DFT results

compound & space group & theory & G [GPa] & modulus of elasticity [GPa] & lateral contraction ratio ν & crystal density [g/cm^3] & bulk modulus B [GPa] & A_U \\
\hline
Co2FeTa & No. 123 & DFT (r2SCAN) & 91.8 & 244 & 0.33 & 12.1 & 235 & 1.0 \\
Ca5Sr4Ba4 & No. 87 & DFT (r2SCAN) & 5.2 & 13.6 & 0.31 & 2.59 & 12.0 & 4.7 \\
AuPt3Sb8 & No. 148 & DFT (r2SCAN) & 55.2 & 141 & 0.28 & 10.3 & 106 & 0.40 \\
Ga2AgPdSr & No. 129 & DFT (r2SCAN) & 18.6 & 51.1 & 0.37 & 6.99 & 66.3 & 1.4 \\
MnP-type PdGe & Pnma & DFT (r2SCAN) & 52.0 & 138 & 0.33 & 9.21 & 137 & 1.4 \\
RhSnF6 & P-1 & DFT (r2SCAN) & 19.7 & 48.3 & 0.23 & 5.05 & 26.7 & 5.4 \\
PdNb3Ti2 & No. 2 & DFT (r2SCAN) & 47.1 & 128 & 0.36 & 7.85 & 151 & 0.06 \\
Rb6Si10O23 & Amm2 & DFT (r2SCAN) & 30.7 & 73.3 & 0.20 & 3.14 & 39.8 & 0.45 \\
Zr4Y3 & No. 176 & DFT (r2SCAN) & 27.8 & 72.8 & 0.31 & 5.55 & 64.4 & 0.08 \\
Cs2NiF5 & P4/mmm & r2SCAN+U & 15.1 & 38.1 & 0.26 & 4.17 & 24.5 & 1.1 \\
WLi4O5 & No. 2 & DFT (r2SCAN) & 61.6 & 152 & 0.23 & 5.48 & 92.4 & 1.9 \\
V2FeO6 & No. 12 & r2SCAN+U & 38.5 & 93.7 & 0.22 & 4.13 & 23.8 & 6.4 \\